compound; symmetry; theory; remark; result
Ti2Pd9Zn; P4/mmm, no. 123; r²SCAN; -; "electrons per atom (filled shells, Ti 3d) 2.7; band centre from the Fermi level (filled shells, Ti 3d) -2.54 eV; electrons per atom (filled shells, Pd 4d) 9.3; band centre from the Fermi level (filled shells, Pd 4d) -2.95 eV; electrons per atom (filled shells, Zn 3d) 10; band centre from the Fermi level (filled shells, Zn 3d) -6.91 eV"
TmMgSn; I4/mmm, no. 139; r²SCAN; -; volume 24.7 Å³/atom
RhIrZn2; Cm; r²SCAN; -; "elastic constant (C44) 85.5 GPa; elastic constant (C55) 79.5 GPa; elastic constant (C66) 58.6 GPa; elastic constant (C15) 12.2 GPa; elastic constant (C25) -24.0 GPa; elastic constant (C35) -10.7 GPa"
TiCrSi4; P2; r²SCAN; -; resistivity times mean free path along worst axis 78.5 ×10⁻¹⁶ Ω m²
C16H8Cl2N2O2S2; P-1, no. 2; r2SCAN+rVV10; -; "nearest neighbours (H–N) 1.03 Å; nearest neighbours (C–H) 1.08 Å; nearest neighbours (C–O) 1.25 Å; nearest neighbours (C–N) 1.35 Å; nearest neighbours (C–C) 1.38 Å; nearest neighbours (C–Cl) 1.74 Å"
hexagonal ε-niobium nitride; -; r²SCAN; -; "interband ε2 (0.5 eV) 126; interband ε2 (0.75 eV) 93; interband ε2 (1 eV) 60; interband ε2 (1.25 eV) 59; interband ε2 (1.5 eV) 41; interband ε2 (2 eV) 19"
La4AuAsS2; P2/m, no. 10; r2SCAN+rVV10; -; "mean Bader basin volume (La) 23.0 Å³; mean Bader basin volume (Au) 35.4 Å³; mean Bader basin volume (As) 34.4 Å³; mean Bader basin volume (S) 28.8 Å³"
LaMgSn; P4/nmm, no. 129; r²SCAN; -; "colour CIELAB (L*) 76; colour CIELAB (a*) 3; colour CIELAB (b*) -3; colour CIELAB (C*) 4"
antifluorite K2Se; Fm-3m; r2SCAN+rVV10; -; calculated least direct gap 2.64 eV
TaV3Te8; P-6m2, no. 187; r2SCAN+rVV10; -; formation energy -0.41 eV/atom
TiSnS3; Pnma, no. 62; r2SCAN+rVV10 shifted to the HSE06 gap; -; "refractive index at 589 nm (along a) 4.15; refractive index at 589 nm (along b) 4.22; refractive index at 589 nm (along c) 3.92"
Mg6NiPt5; Cmmm, no. 65; r²SCAN; -; "elastic constant (C44) 86.4 GPa; elastic constant (C55) 87.0 GPa; elastic constant (C66) 78.1 GPa"
NiFeCrO4; P21, no. 4; HSE06; -; calculated least direct gap 3.15 eV
BaCdO2; Pnma, no. 62; r²SCAN; -; "gap slope with pressure 14.4 meV/GPa; calculated gap slope with log volume -1.34 eV; calculated least direct gap slope with log volume -1.70 eV; hydrostatic bulk modulus 93.3 GPa"
AuTe2Se; C2/m; r2SCAN+rVV10; -; "electrons per atom (filled shells, Au 5d) 9.5; band centre from the Fermi level (filled shells, Au 5d) -5.00 eV; electrons per atom (filled shells, Te 5s) 1.9; band centre from the Fermi level (filled shells, Te 5s) -11.51 eV; electrons per atom (filled shells, Te 5p) 4.0; band centre from the Fermi level (filled shells, Te 5p) -3.52 eV"
Ni8SbAs2; C2/m, no. 12; r²SCAN; -; "unscreened plasma energy of free electrons 3.36 eV; least unscreened plasma energy over polarisations 2.87 eV; lowest plasmon 18.82 eV; plasmonic quality −ε1/ε2 at 633 nm 0.18; sunlight absorbed by an opaque piece 42 %; daylight through a 10 nm film 27 %"
Cu3NbO4; I-42m, no. 121; r²SCAN; -; "interband ε2 (3 eV) 6.3; interband ε2 (5 eV) 3.7"
LaYCo17; R3m, no. 160; r²SCAN; -; states at the Fermi level 0.91 per eV per atom
CaAuF4; I4/mcm, no. 140; r²SCAN; -; "mean Bader charge (Ca) 1.71 e; mean Bader charge (Au) 1.19 e; mean Bader charge (F) -0.72 e"
MgPo2; Pa-3, no. 205; r2SCAN+rVV10; -; volume 32.0 Å³/atom
Sm(IO3)3·2H2O; P-1; r2SCAN+rVV10; -; "elastic constant (C24) 2.6 GPa; elastic constant (C25) -0.8 GPa; elastic constant (C26) -1.4 GPa; elastic constant (C34) -7.3 GPa; elastic constant (C35) 4.4 GPa; elastic constant (C36) -5.2 GPa"
CaRuGe2; P21/m; r²SCAN; -; resistivity times mean free path along worst axis 29.7 ×10⁻¹⁶ Ω m²
HfFeIn5; P4/mmm; r²SCAN; metallic, and in good metals electrons carry most of the heat; "bulk over shear modulus 2.41; longitudinal sound speed 3.71 km/s; transverse sound speed 1.92 km/s; mean sound speed 2.15 km/s; Debye temperature 231 K; minimum lattice thermal conductivity 0.55 W/(m K)"
CsTi5Se8; C2/m, no. 12; r²SCAN; -; "mean Bader charge (Cs) 0.81 e; mean Bader charge (Ti) 1.59 e; mean Bader charge (Se) -1.09 e"
Be3Mn4Ge3O12S; P-43n, no. 218; r2SCAN+U; -; "electron density of states mass 0.42 m_e; effective density of conduction states at 300 K 6.9e+18 per cm³; distance to the next conduction band of its spin 1.59 eV; hole mass 10 m_e; hole density of states mass 14 m_e; effective density of valence states at 300 K 1.3e+21 per cm³"
VCrC2; R-3m; r²SCAN; -; "mean Bader basin volume (V) 7.3 Å³; mean Bader basin volume (Cr) 7.6 Å³; mean Bader basin volume (C) 10.3 Å³"
La4BiSb2; I-42d, no. 122; r2SCAN+rVV10; -; "mean Bader basin volume (La) 26.0 Å³; mean Bader basin volume (Bi) 43.2 Å³; mean Bader basin volume (Sb) 41.9 Å³"
Tl3BrF2; P21/m, no. 11; r2SCAN+rVV10; -; "elastic constant (C44) 2.8 GPa; elastic constant (C55) 7.2 GPa; elastic constant (C66) 4.0 GPa; elastic constant (C15) 0.5 GPa; elastic constant (C25) -0.1 GPa; elastic constant (C35) 1.2 GPa"
Hg3AsI3; Pm, no. 6; r2SCAN+rVV10; -; distance to the next valence band 0.07 eV
barium monoferrite (BaFe2S4); -; r²SCAN; -; "electron density of states mass 6.9 m_e; effective density of conduction states at 300 K 4.5e+20 per cm³; distance to the next conduction band of its spin 0.06 eV; hole mass 1.8 m_e; hole density of states mass 6.8 m_e; effective density of valence states at 300 K 4.4e+20 per cm³"
FeCoNiGa; F-43m, no. 216; r²SCAN; -; formation energy -0.26 eV/atom
Ba2SrCaPd; P4/mmm, no. 123; r²SCAN; -; "quadrupole coupling size (Ca) 3.92 MHz; highest NQR line (Ca) 0.841 MHz; field gradient Vzz (Pd) -3.02 ×10²¹ V/m²; field gradient's asymmetry (Pd) 0.00; quadrupole coupling size (Pd) 48.2 MHz; highest NQR line (Pd) 14.5 MHz"